Simulation summary

r²SCAN gives LaRu in P63/mmc a lattice constant a of 4.933 Å and a lattice constant c of 4.843 Å.
r²SCAN gives neutral antisite Sb on the In sublattice (site 5 of 5) in In5Ga2As3Sb4 in Cm (42 atoms per supercell) (remark: doubtful) a net spin moment of the cell of 0.445 μB and a largest spin moment on one atom of 0.112 μB.
HSE gives substitutional P on the O site (next to 2 Ca and 4 Sr) in Sr3CaO4 in Pm-3m (sublattice concentration 1/16) a calculated widest gap near the Fermi level of 2.091 eV, a calculated gap between filled and empty levels of 1.124 eV, a net spin moment of the cell of 1 μB and a largest spin moment on one atom of 0.605 μB.
r²SCAN predicts that WRuNiSi3 in R3m has a volume of 15 Å³ per atom.
mBEEF predicts that substitutional Zn on the Ga site (site 1 of 3) in La2InGa4Al3 in P-4m2 (sublattice concentration 1/12) has a density of states within about 0.4 eV of the Fermi level of 0.419 states/eV per atom.
OFR2 gives substitutional Mn on the Sn site in 2H-tin disulfide (sublattice concentration 1/9) a net spin moment of the cell of 3 μB and a largest spin moment on one atom of 3.004 μB.
r²SCAN+D3(BJ)-ATM gives Au substituting for Ag (next to 8 Ag, 2 In and 2 Sb) in Ag6InSb in P4/mmm (1 in 24) a substitution energy of -0.2 eV.
HSE predicts that Pb2TeSe in Pmmm has a volume of 32 Å³ per atom.
r²SCAN predicts that a film with its surfaces parallel to the (110) planes of W5As4 (thickness ≈ 14 Å, Sb substituted for the outermost As) has a work function of 4.3 eV.
GGA-PBEsol gives the (100) surface of Ir2PdSi2 in P4/mbm (10.5 Å film) a calculated band gap of 0.0 eV.
HSE gives SrCaMg6 in P4/mmm a calculated band gap of 0.0 eV.
HSEsol gives the (110) facet of MgSnBi2 in I-42d (thickness t = 7.1 Å) an ionization potential of 4.8 eV.
GGA-PBEsol predicts that LiAlSi2O6 in C222 has a formation energy of -2.9 eV per atom. As measured, LiAlSi2O6 (α-spodumene, C2/c) has a formation enthalpy of -3053.5 kJ/mol (298.15 K).
r²SCAN+SOC predicts that a neutral W-site vacancy (next to 2 Ge and 8 Si) in W3MoGeSi7 in Imm2 (36 atoms per supercell) has a density of states within about 0.4 eV of the Fermi level of 0.122 states/eV per atom.
DFT-LDA gives Zn8InGa3Mg4 in P-1 a calculated band gap of 0.0 eV.
GLLB-SC gives Ga2BN3 in Amm2 a calculated band gap of 4.2 eV.